At the PET-OMAD-S (machine-learned potential) level, ZrSb2 in Fddd shows a ΔE_f of -0.51 eV atom⁻¹.

According to GGA-PBEsol, VTa3O10 in Pm (+1.6% biaxial strain in the (001) plane, other dimensions held) has an average in-plane stress (tensile positive) of 5.791 GPa.